DFT results

1. CoGa(111) [Pm$\bar{3}$m] grown on RbHoO$_{2}$(0001) [R$\bar{3}$m]: r²SCAN+rVV10 (remark: this method failed a lab check: work of separation) ideal work of separation (W$_{sep}$) 0.47 J m⁻²
2. Ba$_{2}$ZnAs$_{2}$(110) [Ibam] grown on Cu$_{3}$PSe$_{4}$(010) [Pmn2$_{1}$]: r²SCAN+rVV10 ideal work of separation (W$_{sep}$) 0.70 J m⁻², minimum distance across the interface d$_{min}$ 2.36 Å, interfacial dipole shift -2.06 eV
3. Er$_{5}$Ga$_{3}$ on top of 6H-SiC(0001): r2SCAN meta-GGA interface energy 1.08 J m⁻²
4. ScNi$_{2}$(110) [Fd$\bar{3}$m]/KAs(001) [P2$_{1}$2$_{1}$2$_{1}$]: r²SCAN+rVV10 with HSE06 band edges (remark: this method failed a lab check: a barrier's change between two metals on one substrate) n-type SBH 0.89 eV, p-type SBH 0.46 eV
5. Fm-3m CaF2(111) on Pnma SnS(100): r²SCAN+rVV10 ideal work of separation (W$_{sep}$) 0.26 J m⁻², minimum distance across the interface d$_{min}$ 2.84 Å, interfacial dipole shift -0.09 eV
6. R3m GeTe(11-20) on P-3m1 Sm2O2S(0001): r²SCAN+rVV10 with HSE06 band edges (remark: 4f levels left out) valence band offset E$_{v}$(film) − E$_{v}$(substrate) 2.15 eV, conduction band offset E$_{c}$(film) − E$_{c}$(substrate) -1.07 eV
7. La$_{3}$S$_{4}$ on top of 3C-SiC(100): r2SCAN meta-GGA interface energy 2.04 J m⁻²
8. GaN(10$\bar{1}$0) [P6$_{3}$mc] grown on Sr$_{3}$P$_{2}$O$_{8}$(0001) [R$\bar{3}$m]: r²SCAN+rVV10 ideal work of separation (W$_{sep}$) 0.85 J m⁻², minimum distance across the interface d$_{min}$ 1.98 Å, interfacial dipole shift 3.92 eV
9. BaBr$_{2}$(100) [Pnma] on top of Ba$_{3}$W$_{2}$O$_{9}$(01$\bar{1}$2) [R$\bar{3}$c]: r²SCAN+rVV10 with HSE06 band edges valence band offset E$_{v}$(film) − E$_{v}$(substrate) 0.25 eV, conduction band offset E$_{c}$(film) − E$_{c}$(substrate) 0.52 eV
10. Cu(111) bonded to rock salt-structured ScN(001): r²SCAN+rVV10 interfacial distance 2.34 Å
11. Cr$_{3}$Si on top of Si(100), with Zn segregation: r2SCAN meta-GGA interface energy 1.76 J m⁻²
12. R3c BaB2O4(11-20) on C2/m Ga2O3(100): r²SCAN+rVV10 with HSE06 band edges valence band offset E$_{v}$(film) − E$_{v}$(substrate) 0.32 eV, conduction band offset E$_{c}$(film) − E$_{c}$(substrate) 2.87 eV
13. PdSi on Ga2AsSb(110): r²SCAN with HSE06 band edges (remark: this method failed a lab check: a barrier's change between two contacts on one III–V crystal; this method failed a lab check: a barrier's change between two nitrides or other such compounds on Si or Ge) n-type SBH 0.21 eV, p-type SBH 0.20 eV
14. OsSr/HfO$_{2}$ interface: r²SCAN with HSE06 band edges (remark: a learned potential made the glass; doubtful) p-type SBH 4.506 eV
15. InP(110) [F$\bar{4}$3m] grown on ZnSe(110) [F$\bar{4}$3m]: r²SCAN+rVV10 ideal work of adhesion 1.40 J m⁻², closest atomic contact across the interface 2.32 Å, potential step due to the interface dipole -0.10 eV
16. amorphous SiO$_{2}$/predominantly crystalline HfO$_{2}$ with an oxide layer of 75% cesium and 25% lead: r2SCAN meta-GGA (remark: a learned potential made the glass) added stack thickness Δt 3.715 Å, energy relative to the crystalline oxide, normalised per cation -1.425 eV
17. Nb on InAlP2(001): r2SCAN meta-GGA interface energy -0.27 J m⁻²
18. Fd-3m TiW(100) [bcc (100)] on C2/m MnPS3(001): r²SCAN+rVV10 minimum distance across the interface d$_{min}$ 2.35 Å, interfacial dipole shift -0.76 eV
19. ZrSiS contact to 1L MoSSe (S side down): r²SCAN+rVV10 with HSE06 band edges (remark: this method failed a lab check: a barrier's change between two contacts, against spectra) n-type SBH 0.56 eV, p-type SBH 1.388 eV
20. MnPd(001) [P4/mmm] grown on InGaP$_{2}$(001) [P$\bar{4}$m2] [zincblende (100)]: r²SCAN+rVV10 (remark: this method failed a lab check: work of separation) ideal work of separation (W$_{sep}$) 2.20 J m⁻²
21. Ni(111) on Si-ended La2SiO5(010) (X1 oxyorthosilicate structure): r²SCAN+rVV10 (remark: this method failed a lab check: a work of adhesion's change between two substrates) separation work 1.09 J m⁻², work of adhesion (limited to the metal's work of cohesion) 1.09 J m⁻², angle of contact 124 deg
22. TiRh$_{3}$ on top of AlGaSb$_{2}$(001): r2SCAN meta-GGA interface energy 0.08 J m⁻²
23. Re(10$\bar{1}$0) contact to 1L MoS$_{2}$: r²SCAN+rVV10 ideal work of separation (unrelaxed) 1.702 J m⁻², interlayer distance 2.266 Å, work function Φ of the contact 4.803 eV, vacuum-level shift ΔE$_{vac}$ upon sheet adsorption 0.045 eV
24. Ir(111) on W-ended WC(0001) (tungsten carbide structure): r²SCAN+rVV10 (remark: this method failed its lab check) separation work 6.26 J m⁻², work of adhesion (limited to the metal's work of cohesion) 5.81 J m⁻², angle of contact 0 deg